First-principles data

Na2BaMgP2O8 (P-3), -1.5% biaxial strain in the (0001) plane
functional: PET-MAD-S 1.6 (machine-learned potential)
energy relative to the unstrained cell: 3.708 meV/atom
mean in-plane stress, positive in tension: -3.362 GPa

8H-zinc sulfide, under biaxial strain of +1.6% in the (0001) plane, other dimensions fixed
functional: Stillinger-Weber (force field)
energy relative to the unstrained cell: 4.943 meV/atom
mean in-plane stress, positive in tension: 2.404 GPa

monoclinic MgSc6HfO12 (C2), -1% biaxial strain parallel to (001)
functional: DFT (PBE)
energy relative to the unstrained cell: 1.705 meV/atom
mean in-plane stress, positive in tension: -1.772 GPa

monoclinic BaNaP6 (Cm), +2.25% [001]/[010] shear strain
functional: MACE-MPA-0 (machine-learned potential)
energy relative to the unstrained cell: -0.015 meV/atom
shear stress: -0.010 GPa

tetragonal Ba3TaTi2O9 (P4/mmm), +2% strain along the [110] axis, no transverse cell relaxation
functional: MACE-MPA-0 (machine-learned potential)
energy relative to the unstrained cell: 4.825 meV/atom
uniaxial stress, positive in tension: 5.562 GPa

hexagonal CaFCl (P6_3/mmc), -1% biaxial strain parallel to (11-20)
functional: PET-OMAD-S (machine-learned potential)
energy relative to the unstrained cell: 0.753 meV/atom
mean in-plane stress, positive in tension: -0.729 GPa

IrPtNi2Si4 (Pm), +1% uniaxial strain along [001]
functional: MACE-MPA-0 (machine-learned potential)
energy relative to the unstrained cell: 0.564 meV/atom
uniaxial stress, positive in tension: 1.351 GPa

hexagonal Y3NiAlS7 (P6_3), under biaxial strain of +2% in the (0001) plane, other dimensions fixed
functional: DFT (PBE)
remark: not the ground state
energy relative to the unstrained cell: 7.058 meV/atom
mean in-plane stress, positive in tension: 2.659 GPa

MnCo4Ni3 (P-4m2), +0.8% biaxial strain in the (100) plane
functional: MEAM (force field)
energy relative to the unstrained cell: 1.044 meV/atom
mean in-plane stress, positive in tension: 1.849 GPa

tetragonal ScBSe3 (I-4m2), +1.5% biaxial strain parallel to (001)
functional: PET-MAD-S 1.6 (machine-learned potential)
energy relative to the unstrained cell: 5.873 meV/atom
mean in-plane stress, positive in tension: 2.950 GPa

orthorhombic ordered Ga0.125Al0.875N (Pmm2), uniaxial [001] strain of +0.5%
functional: DFT (PBEsol)
energy relative to the unstrained cell: 0.136 meV/atom
uniaxial stress, positive in tension: 0.877 GPa

Ta3Mo2C5 (Immm), +2% biaxial strain in the (100) plane, other dimensions held
functional: MACE-MPA-0 (machine-learned potential)
energy relative to the unstrained cell: 21.67 meV/atom
mean in-plane stress, positive in tension: 14.92 GPa

trigonal ordered Cd0.5Hg0.5Te (P3m1), +1.5% biaxial strain parallel to (0001)
functional: Stillinger-Weber (force field)
energy relative to the unstrained cell: 3.490 meV/atom
mean in-plane stress, positive in tension: 1.091 GPa

tetragonal Hf2PtNiGe2 (P-4m2), +2% biaxial strain parallel to (001)
functional: DFT (PBE)
remark: doubtful
energy relative to the unstrained cell: 9.080 meV/atom

SnCuO2, sheet, +0.8% uniaxial strain along a shortest lattice vector
functional: DFT (PBE)
energy relative to the unstrained cell: 0.415 meV/atom
uniaxial stress, positive in tension: 0.439 N/m

monoclinic AuCu3Ge4 (P2/m), uniaxial [100] strain of -1.5%
functional: PET-OMat-S (machine-learned potential)
energy relative to the unstrained cell: 1.483 meV/atom
uniaxial stress, positive in tension: -1.912 GPa